crystal & symmetry & method & B$_0$ [GPa] \\
\hline
AuI$_7$Pb$_2$ & P-1 & r2SCAN+rVV10 & 18 \\